Simulation summary

Q: What does PBE give for KB2F7 in P-42_1m, tetragonal?
A: The E_f is -2.92 eV/atom.

Task: estimate the r²SCAN+U+rVV10 result for Cs3Mo2HBr8 in Cm, monoclinic.
Answer: calculated min. direct gap 3.13 eV

Task: estimate the PBE, unrelaxed result for α-NiS.
Answer: average altermagnetic spin-splitting energy at the PBE level 0.090 eV, PBE maximum altermagnetic splitting ΔE_max 0.51 eV, PBE current spin polarization along the optimal direction 0.0 % and largest on-site moment m_max in GGA-PBE 0.54 μB

Task: estimate the G₀W₀@HSE06 result for FeVO3 in R-3 (start: HSE06).
Answer: G0W0 quasiparticle band gap with an HSE06 starting point 1.67 eV, spin-conserving E_g^dir (G0W0/HSE06) 1.85 eV, energy separation between spin-up and spin-down conduction band minima from one-shot GW on HSE06 1.77 eV and splitting between majority- and minority-spin valence band edges in HSE06-based G0W0 2.06 eV

Task: estimate the HSE06 result for Cr2TaNbO8 in Imm2.
Answer: calculated min. direct gap 3.63 eV

Task: estimate the HSE06 result for natrite (Na2CO3).
Answer: calculated E_g 5.79 eV

Q: What does r²SCAN0 give for MgSiF6 in R-3, rhombohedral?
A: The calculated E_g is 11.90 eV.

Task: estimate the r²SCAN+U result for Al2V3O6 in C2/m, monoclinic.
Answer: average volume per atom 9.6 Å³ per atom

Q: What does r2SCAN give for antiperovskite Ni3ZnC?
A: The net magnetization is 0.00 Bohr magnetons per atom.

Q: What does HSE06 give for Li6BBiN2 in Cmmm, orthorhombic?
A: The calculated E_g is 0.90 eV.

Q: What does PBE give for Ba3Ca2Sb3 in P6_3/mcm, hexagonal?
A: The net magnetization is 0.12 Bohr magnetons per atom.

Task: estimate the PBE result for Cs2AuSb in Fm-3m, cubic.
Answer: crystallographic density D_x 5.20 g/cm^3, decomposition energy ΔE_d (compound minus competing phases) 519 meV atom⁻¹, crystal binding energy relative to isolated atoms 1.79 eV/atom and electronic DOS g(E_F) 1.17 per eV per atom

Q: What does r²SCAN+rVV10 give for KNi6N2 in Fd-3m, cubic?
A: The average volume per atom is 13.0 Å³ per atom.

Q: What does r2SCAN give for Cs2Ca(TeO3)2 in R-3m, rhombohedral?
A: The average volume per atom is 20.9 Å³ per atom.

Task: estimate the PBE result for Na3WO4Cl in P4/nmm, tetragonal.
Answer: E_f -2.11 eV/atom

Q: What does r2SCAN give for NaBiV2O6 in P4mm?
A: The average volume per atom is 11.3 Å³ per atom.

Q: What does r2SCAN give for hexagonal LiSrPO4?
A: The net magnetization is 0.00 Bohr magnetons per atom.

Q: What does r²SCAN+U give for Sr2MnMoO5 in Ima2, orthorhombic?
A: The highest magnetic moment on any atom is 3.94 μB, the magnetization is 0.00 T and the E(lowest non-FM order) − E(FM) is -80 meV per magnetic atom.

Task: estimate the r2SCAN result for NaLi4NBr2 in R-3m, rhombohedral.
Answer: E_f -1.09 eV/atom

Q: What does r2SCAN give for V2OsN in P-6m2, hexagonal?
A: The highest magnetic moment on any atom is 0.40 μB, the magnetization is 0.00 T, the magnitude of the spin polarisation P at the Fermi energy is 0.0 % and the E(lowest non-FM order) − E(FM) is -4.1 meV per magnetic atom.

Q: What does PBE give for TaCoSi in Pnma, orthorhombic?
A: The average volume per atom is 13.3 Å³ per atom.

Q: What does r2SCAN give for Lu3InO6 in R-3?
A: The crystallographic density D_x is 8.89 g/cm^3, the decomposition energy ΔE_d (compound minus competing phases) is 18 meV atom⁻¹ and the crystal binding energy relative to isolated atoms is 6.58 eV/atom.

Q: What does r2SCAN give for CaPbMnO4 in Aea2, orthorhombic?
A: The net magnetization is 0.00 Bohr magnetons per atom.

Q: What does r²SCAN+rVV10 give for Cs2PtCl4 in P4/mmm, tetragonal?
A: The crystallographic density D_x is 4.02 g/cm^3, the decomposition energy ΔE_d (compound minus competing phases) is 45 meV atom⁻¹ and the crystal binding energy relative to isolated atoms is 3.49 eV/atom.

Q: What does HSEsol give for Na2TlTaTe4 in I-42m, tetragonal?
A: The E_f is -0.58 eV/atom.

Task: estimate the PBE0 result for calcite LuBO3 in R-3c.
Answer: net magnetization 0.00 Bohr magnetons per atom

Q: What does HSE06, on r²SCAN+rVV10's cells give for Ba4PI4F in I222?
A: The rate of change of the HSE06 band gap with pressure is -172 meV per GPa and the volume deformation potential a_V of the HSE06 gap is 3.67 eV.

Q: What does r²SCAN+rVV10 give for LiAgCdO2 in C2/m, monoclinic?
A: The E_f is -1.13 eV/atom.

Task: estimate the HSEsol result for GaAl2TeBr5 in Pm, monoclinic.
Answer: E_f -0.96 eV/atom

Q: What does r²SCAN+U give for Cs2NiO3 in Cmcm?
A: The crystallographic density D_x is 4.63 g/cm^3.

Experimentally, NiAl (Pm-3m) has a bulk modulus of 166 GPa.
Task: estimate the PBE result for CsCl-type NiAl.
Answer: B_0 161 GPa

Q: What does r²SCAN+U give for Ag3Cr2F12 in C2/m, monoclinic?
A: The average volume per atom is 20.3 Å³ per atom.